Calculated properties

transition-state theory on optB88-vdW//r²SCAN+rVV10 predicts that the reaction Ru(C6H6)(chd·H)* + H2 → RuH(C6H6)* + chd·H2 on amorphous WO3 with 4.1 OH per nm² (a model of tungsten's native oxide), carrying the product of O-H* + Ru(C6H6)(chd) → O-Ru(C6H6)(chd·H)* (1.46 nm² cell, gas at 10 Pa) (remark: not checked against measurements; a lower path may exist; one patch of a glass that a learned potential made; other bonds change too; with estimated vibrations) has a log10 of the net rate per site in s⁻¹, ignoring competing reactions (150 °C) of -2.2, a log10 of the net rate per site in s⁻¹, ignoring competing reactions (250 °C) of -1.0, a log10 of the net rate per site in s⁻¹, ignoring competing reactions (350 °C) of -0.1 and a log10 of the net rate per site in s⁻¹, ignoring competing reactions (450 °C) of 0.6.
transition-state theory on rev-vdW-DF2//r²SCAN+rVV10 predicts that the reaction RuO4 → RuO3* + O* at a full inhibitor layer of iodoethane (bound by EtI → C2H5* + I*; 1.7 per nm²), less one molecule per cell, on bare TiN(100) (1.78 nm² cell, gas at 10 Pa) (remark: not checked against measurements; from a constrained structure, not a true saddle; its electronic state is in doubt; no saddle was found; other bonds change too; with estimated vibrations) has a log10 of the net rate per site in s⁻¹, ignoring competing reactions (150 °C) of 4.3, a log10 of the net rate per site in s⁻¹, ignoring competing reactions (250 °C) of 4.3 and a log10 of the net rate per site in s⁻¹, ignoring competing reactions (350 °C) of 4.2.
transition-state theory on rev-vdW-DF2//r²SCAN+rVV10 predicts that the reaction N-H* + Hf(NMe2)4 → N-Hf(NMe2)3* + HNMe2 (Hf(NMe2)4 = tetrakis(dimethylamido)hafnium) at a full inhibitor layer of 1,2-ethanedithiol (bound by ethanedithiol + NH2* → C2H5S2* + NH3; 3.4 per nm²), less one molecule per cell, on amorphous Si3N4 with 4.3 NH2 and 4.3 NH per nm² (1.16 nm² cell, gas at 10 Pa) (remark: not checked against measurements; its edge-sharing tetrahedra may be unusually reactive; one patch of a glass that a learned potential made; the reference layer relaxed to a lower form; the slab has a lower form; with estimated vibrations) has a log10 of the net rate per site in s⁻¹, ignoring competing reactions (150 °C) of -22.7, a log10 of the net rate per site in s⁻¹, ignoring competing reactions (250 °C) of -19.6 and a log10 of the net rate per site in s⁻¹, ignoring competing reactions (350 °C) of -17.5.
transition-state theory on rev-vdW-DF2//r²SCAN+rVV10 gives the reaction [C4H9S]* + HfCl4 → Cl* + [C4H9S]HfCl3 at a full inhibitor layer of butanethiol (bound by BuSH + OH* → C4H9S* + H2O; 5.7 per nm²), less one molecule per cell, on OH-terminated wz-CoO(0001), 5.7 bridge-bonded OH per nm², a model for cobalt's native oxide (1.40 nm² cell, gas at 10 Pa) (remark: not checked against measurements; from a constrained structure, not a true saddle; the constraint may raise the top; the products lie above the transition state; this method nearly closes the oxide's gap; with estimated vibrations) a log10 of the net rate per site in s⁻¹, ignoring competing reactions (150 °C) of -10.4, a log10 of the net rate per site in s⁻¹, ignoring competing reactions (250 °C) of -8.6 and a log10 of the net rate per site in s⁻¹, ignoring competing reactions (350 °C) of -7.4.
transition-state theory on ωB97M-V//r²SCAN+rVV10 predicts that the reaction O-[C5H10F3Si]* + Hf(NMe2)4 → O-Hf(NMe2)3* + [C5H10F3Si]NMe2 (Hf(NMe2)4 = tetrakis(dimethylamido)hafnium) at a full inhibitor layer of (dimethylamino)dimethyl(3,3,3-trifluoropropyl)silane (bound by SiMe2(C2H4CF3)(NMe2) + H* → SiC5H10F3* + C2H7N; 1.7 per nm²) on a-HfO2 with a surface OH coverage of 6.7 per nm² (1.19 nm² cell, gas at 10 Pa) (remark: not checked against measurements; an unconfirmed saddle; one patch of a glass that a learned potential made; other bonds change too; with estimated vibrations) has a log10 of the net rate per site in s⁻¹, ignoring competing reactions (150 °C) of -15.3, a log10 of the net rate per site in s⁻¹, ignoring competing reactions (250 °C) of -14.0 and a log10 of the net rate per site in s⁻¹, ignoring competing reactions (350 °C) of -13.1.
transition-state theory on HSE06-D3(BJ)//r²SCAN+rVV10 predicts that the reaction O-H* + MoOCl4 → O-MoCl4(OH)* on hydroxylated rutile SnO2(110), with 4.7 terminal OH and 4.7 bridging OH per nm² (1.29 nm² cell, gas at 10 Pa) (remark: r2SCAN+rVV10 missed its lab check on sticking probabilities; a lower, reacted state exists; includes a surface proton's move; other bonds change too; sensitive to the slab's thickness; the product can fall back, so it assumes a further step that takes 1 s; the saddle may be that of another motion; with estimated vibrations) has a log10 of the net rate per site in s⁻¹, ignoring competing reactions (150 °C) of -10.7, a log10 of the net rate per site in s⁻¹, ignoring competing reactions (250 °C) of -8.8, a log10 of the net rate per site in s⁻¹, ignoring competing reactions (350 °C) of -9.1 and a log10 of the net rate per site in s⁻¹, ignoring competing reactions (450 °C) of -9.8.
transition-state theory on HSE06-D3(BJ)//r²SCAN+rVV10 gives the reaction Si-H* + MoCl5 → Si-Cl* + MoHCl4 on 4H-SiC(0001), with one H on each top Si atom (0.98 nm² cell, gas at 10 Pa) (remark: r2SCAN+rVV10 missed its lab check on sticking probabilities; on the hexagonally stacked one of this polytype's two terraces) a log10 of the net rate per site in s⁻¹, ignoring competing reactions (150 °C) of -9.7, a log10 of the net rate per site in s⁻¹, ignoring competing reactions (250 °C) of -8.0, a log10 of the net rate per site in s⁻¹, ignoring competing reactions (350 °C) of -6.8 and a log10 of the net rate per site in s⁻¹, ignoring competing reactions (450 °C) of -5.9.
transition-state theory on optB88-vdW//r²SCAN+rVV10 gives the reaction BuSH → SH* + C4H9* (BuSH = butanethiol) on distorted cubic TaN(100), bare (1.54 nm² cell, gas at 10 Pa) (remark: r2SCAN+rVV10 missed its lab check on sticking probabilities; a structure isn't fully relaxed; its electronic state is in doubt; the ideal slab's distortion is peculiar to this cell; with estimated vibrations) a log10 of the net rate per site in s⁻¹, ignoring competing reactions (150 °C) of 3.5, a log10 of the net rate per site in s⁻¹, ignoring competing reactions (250 °C) of 3.7, a log10 of the net rate per site in s⁻¹, ignoring competing reactions (350 °C) of 3.1 and a log10 of the net rate per site in s⁻¹, ignoring competing reactions (450 °C) of 2.6.